Simulation summary

Task: estimate the r²SCAN+rVV10 result for P63/mmc Zr(10-11) on P-4m2 InGaSb2(100) [zincblende (110)].
Answer: shortest nearest-neighbor distance across the interface 2.70 angstrom and dipole potential step across the interface -0.53 eV

Task: estimate the r²SCAN with hybrid band edges result for a-Tb0.6Sc0.4O1.5 on top of 4H-SiC (remark: a learned potential made the glass; 4f levels left out).
Answer: valence band discontinuity (hole barrier) 2.307 eV

Q: What does r²SCAN+rVV10 give for a film of hexagonal Nb3Se4 (10-10) on cubic Rb2Te (110) (remark: this method failed a lab check: work of separation)?
A: The work of separation is 0.38 J m-2.

Task: estimate the r²SCAN+rVV10 result for I4/mmm TiAl3(101) on P-3m1 Ge2As2Te5(0001).
Answer: shortest nearest-neighbor distance across the interface 2.67 angstrom and dipole potential step across the interface 0.13 eV

Q: What does r²SCAN+rVV10 give for the layered boron nitride-structured BN (0001)–Pt (001) interface?
A: The interface spacing is 3.13 angstrom.

Task: estimate the r2SCAN result for TiAl3 on c-BN(110).
Answer: interface energy E_int 3.23 J m-2

Q: What does dielectric-dependent PBE0 give for a-La0.7Y0.3O1.29N0.14 on top of SiGe3 (remark: a learned potential made the glass; this method failed its lab check)?
A: The computed insulator band gap is 3.644 eV.

Q: What does r²SCAN+rVV10 give for the O-terminated PtCoO2 (01−11)–In (101) interface?
A: The interface spacing is 1.15 angstrom.

Q: What does r²SCAN+rVV10 give for a film of B1 KI (100) on orthorhombic Ag2SO4 (111)?
A: The work of separation is 0.64 J m-2, the shortest nearest-neighbor distance across the interface is 2.68 angstrom and the dipole potential step across the interface is -0.41 eV.

Task: estimate the r²SCAN+rVV10 result for a film of hexagonal Pt2Si3 (10-10) on monoclinic HfSe3 (101) (remark: this method failed a lab check: work of separation).
Answer: work of separation 1.03 J m-2

Task: estimate the r²SCAN+rVV10 result for a film of cubic Laves phase NdMg2 (100) on tetragonal Sr3Ti2O7 (001) (remark: this method failed a lab check: work of separation).
Answer: work of separation 1.25 J m-2

Q: What does r²SCAN+rVV10 give for a film of cubic Fe3O4 (111) on wurtzite-stannite Cu2MgSiS4 (110)?
A: The shortest nearest-neighbor distance across the interface is 2.08 angstrom and the dipole potential step across the interface is 0.16 eV.

Q: What does r²SCAN+rVV10 give for a film of cubic MgAg (100) on orthorhombic LaYO3 (100) (remark: this method failed a lab check: work of separation)?
A: The work of separation is 1.34 J m-2.

Q: What does r2SCAN give for the largely disordered CaRu–a-ZrO2 interface, interfacial oxygen 4.5 nm⁻² (remark: a learned potential made the glass; this method failed its lab check)?
A: The effective work function of the metal on the dielectric is 3.393 eV.

Q: What does r²SCAN+rVV10 give for P63/mcm Ta5N6(0001) on P-3m1 La2O3(0001)?
A: The shortest nearest-neighbor distance across the interface is 1.93 angstrom and the dipole potential step across the interface is 1.81 eV.

Task: estimate the r²SCAN with HSE06 band edges result for the c-BN (110)/YRh interface (remark: this method failed its lab check).
Answer: n-type Schottky barrier height 2.70 eV and p-type Schottky barrier height 3.08 eV

Q: What does r²SCAN+rVV10 give for C2/m NbSb2(10-1) on P21/c La2SiO5(10-1)?
A: The shortest nearest-neighbor distance across the interface is 2.26 angstrom and the dipole potential step across the interface is 0.60 eV.

Task: estimate the r²SCAN+rVV10 result for a film of rhombohedral Pd20Te7 (11-20) on orthorhombic Ni2Si (100).
Answer: work of separation 3.02 J m-2, shortest nearest-neighbor distance across the interface 2.41 angstrom and Φ(film) − Φ(substrate) 0.31 eV

Q: What does r2SCAN give for the Si (100)/Gd3Si5 interface, with As segregated at the interface?
A: The interface energy E_int is 0.87 J m-2.

Q: What does r²SCAN+rVV10 give for P213 PtAl(100) on Pnma SrY2O4(001) (remark: this method failed a lab check: work of separation)?
A: The work of separation is 1.58 J m-2.

Q: What does r²SCAN+rVV10 give for a film of NaCl-type NdSb (100) on tetragonal Ba2ZrO4 (001)?
A: The shortest nearest-neighbor distance across the interface is 2.17 angstrom and the dipole potential step across the interface is 2.75 eV.

Q: What does r²SCAN+rVV10 with HSE06 band edges give for monoclinic YNbO4 (010) on top of hexagonal BN (0001)?
A: The valence band step from the substrate to the film is -1.88 eV and the conduction band step from the substrate to the film is -2.22 eV.

Q: What does r2SCAN give for the AlSb (001)/IrO2 interface?
A: The interface energy E_int is -6.78 J m-2.

Q: What does r2SCAN give for the α-Ga2O3 (0001)/VPt2 interface?
A: The interface energy E_int is 1.76 J m-2.

Q: What does r²SCAN+rVV10 with HSE06 band edges give for a hexagonal Hf (0001) contact to monoclinic SrSiO3 (10-1) (remark: this method failed a lab check: a barrier's change between two metals on one substrate)?
A: The n-type Schottky barrier height is 0.92 eV and the p-type Schottky barrier height is 5.54 eV.

Q: What does r²SCAN+rVV10 give for the Si-terminated Mo3Si (110)–Cr (110) interface?
A: The work of separation is 4.10 J m-2, the W_adh (upper limit 2 × metal surface energy) is 4.10 J m-2, the Young–Dupré contact angle is 72 ° and the interface spacing is 1.86 angstrom.

Task: estimate the r²SCAN+rVV10 result for a film of rhombohedral RhF3 (10-14) on monoclinic La2SiO5 (10-1).
Answer: work of separation 2.22 J m-2, shortest nearest-neighbor distance across the interface 2.01 angstrom and dipole potential step across the interface 2.16 eV

Task: estimate the r²SCAN+rVV10 with HSE06 band edges result for the Ta2O5 (110)–CuAu (101) interface.
Answer: n-type Schottky barrier height 2.25 eV

Task: estimate the r²SCAN+rVV10 result for a film of cubic CoSi2 (111) on orthorhombic Na2PtO2 (010) (remark: this method failed a lab check: work of separation).
Answer: work of separation 1.46 J m-2

Q: What does r²SCAN+rVV10 give for a film of hexagonal Hf5Al3N (10-10) on antifluorite K2Te (110) (remark: this method failed a lab check: work of separation)?
A: The work of separation is 0.75 J m-2.

Q: What does r²SCAN with HSE06 band edges give for the diamond (110)/Mo interface (remark: this method failed its lab check)?
A: The n-type Schottky barrier height is 4.27 eV and the p-type Schottky barrier height is 1.03 eV.

Task: estimate the r²SCAN with HSE06 band edges result for Mo3Si on Ga2AsP(110) (remark: this method failed a lab check: a barrier's change between two contacts on one III–V crystal; this method failed a lab check: a barrier's change between two nitrides or other such compounds on Si or Ge).
Answer: n-type Schottky barrier height 0.84 eV and p-type Schottky barrier height 0.97 eV